[PET-OMat-S (machine-learned potential)] CHf2InTi (P2/m, #10), substitutional Na on the Hf site, on 1 of 12 sublattice sites: ΔE_sub = 2.20 eV
[BEEF-vdW] (110) FeRuSnZr surface (F-43m, #216), slab thickness = 11.1 Å (remark: doubtful: it includes the strain energy of another functional's geometry): E_surf = 1.85 J/m2
[DFT-LDA] (100) CdPbSnTe3 surface (Imm2, #44), slab thickness = 8.8 Å: ionization potential = 4.72 eV
[N12] Rh4SbSn3 (Pm, #6): density of states within about 0.4 eV of the Fermi energy = 0.442 states/eV per atom
[HSE06 hybrid DFT] Mg5Rh6Bi, (010) film, about 13 Å thick ({110} on the underlying cubic axes), with Li for the outermost Mg: vacuum work function = 4.02 eV
[HSE06 hybrid DFT] Ca2Ir3P4Rh (C222, #21), substitutional As on the P site (site 1 of 3), on 1 of 12 sublattice sites: ΔE_sub = 0.85 eV
[r2SCAN meta-GGA] AuCl6CsCuRb (I-4m2, #119) (remark: doubtful: two programs disagree under PBEsol): optical reflectivity at a wavelength of 589 nm = 11.66 %, 589 nm extinction coefficient = 0.738
[DFT (PBEsol)] NbSi6Ti5 (Immm, #71), neutral interstitial N, vs. pure elements, 24 atoms/cell: ΔE_f = -0.26 eV
[DFT (PBEsol)] AuSbTe (C2/c, #15), substitutional P on the Te site, on 1 of 12 sublattice sites: theoretical HOMO-LUMO gap = 0.000 eV
[DFT (PBEsol)] AlMo5Nb6 (C2/m, #12), neutral Nb-site vacancy (next to 1 Al, 7 Mo and 6 Nb), calculated in a cell of 24 atoms: density of states within about 0.4 eV of the Fermi energy = 0.785 states/eV per atom
[HSE12] (10-10) Hf5In surface (P-62m, #189), slab thickness = 18.8 Å (remark: doubtful: it includes the strain energy of another functional's geometry): E_surf = 2.27 J/m2
[r2SCAN meta-GGA] Ag3Ga8Y3 (C2/m, #12): density of states within about 0.4 eV of the Fermi energy = 0.265 states/eV per atom
[EAM (force field)] PtTa5 (Cmmm, #65): average volume per atom = 17.9 Å³/atom
[HSE12] (010) BaGaO5Ta surface (C2/c, #15), slab thickness = 9.4 Å: EA = 3.17 eV
[r²SCAN+D3(BJ)] S3Sc2 (Fddd, #70), substitutional Ge on the S site (site 2 of 2), on 1 of 24 sublattice sites: theoretical largest spacing between adjacent energy levels near the Fermi level = 0.370 eV, theoretical HOMO-LUMO gap = 0.370 eV; vs expt.: undoped S3Sc2 (Fddd): band gap = 2.8 eV
[DFT (PBEsol)] (110) Cu3Ni surface (P4/mmm, #123), slab thickness = 7.1 Å: density of states within about 0.2 eV of the Fermi energy = 0.667 states/eV per atom
[vdW-DF-C09] (100) Ir2LaMg4 surface (P4_2/mnm, #136), slab thickness = 8.4 Å: density of states within about 0.2 eV of the Fermi energy = 0.334 states/eV per atom
[HSE06 hybrid DFT] Ti3Pd5 (P4/mmm), Be substituting for Pd (next to 2 Pd and 8 Ti), 20% Be: density of states within about 0.4 eV of the Fermi energy = 0.368 states/eV per atom
[vdW-DF3-opt1] PtSe2, free-standing 2D crystal: ionization potential = 5.85 eV
[HSE06 hybrid DFT] CaMgGa2Al, (100) film, about 11 Å thick: density of states within about 0.2 eV of the Fermi energy = 0.313 states/eV per atom
[MS-B86bl] PtSe3TeTi (P3m1, #156): density of states within about 0.4 eV of the Fermi energy = 0.416 states/eV per atom
[PBEsol+SOC] (110) CeSb surface (Fm-3m, #225), slab thickness = 13.3 Å: E_surf = 1.15 J/m2
[HSE06 hybrid DFT] (110) Ru2Ti3W surface (P4/mmm, #123), slab thickness = 6.5 Å: density of states within about 0.2 eV of the Fermi energy = 0.760 states/eV per atom
[DFT (PBEsol)] MnRuScSi2 (I-4m2, #119): magnetic moment per atom = 0.53 μB per atom
[GAM] Ca2CuGa4Pt3 (P-4m2, #115), substitutional La on the Ca site, on 1 of 8 sublattice sites (remark: doubtful: it includes the strain energy of another functional's geometry): ΔE_sub = -0.82 eV
[SCAN] Li2O (Fm-3m, #225), substitutional Ir on the Li site, on 1 of 32 sublattice sites (remark: doubtful: the run may have ended in a false, metastable or unconverged electronic or spin state): theoretical HOMO-LUMO gap = 0.000 eV
[DFT (PBEsol)] As4BGaIn2 (Pmm2, #25), neutral Ga antisite on the B site, vs. pure elements, 32 atoms/cell: ΔE_f = -1.77 eV
[vdW-DF2] ordered GaSe0.5S0.5, neutral S antisite on the Ga site (next to 1 Ga, 2 S and 1 Se) in a sheet, calculated in a cell of 32 atoms (remark: doubtful): EA = 5.61 eV
[HSE06 hybrid DFT] (010) BeS2Zn surface (Pmc2_1, #26), slab thickness = 6.3 Å: ionization potential = 6.71 eV
[DD-r²SCANH] Cd2O4Sn (Pbam, #55), substitutional Ru on the Sn site, on 1 of 4 sublattice sites: theoretical HOMO-LUMO gap = 2.130 eV, net μ_spin per cell = 2 Bohr magnetons, maximum spin magnetic moment on a single atom = 1.653 Bohr magnetons
[GW (G₀W₀@r²SCAN)] InGaSe2 (Pmma), Tl substituting for In, 1 in 8: theoretical largest spacing between adjacent energy levels near the Fermi level = 1.566 eV, theoretical HOMO-LUMO gap = 1.566 eV
[r2SCAN meta-GGA] (110) CuRh5 surface (C2/m, #12), slab thickness = 13.6 Å: E_surf = 2.60 J/m2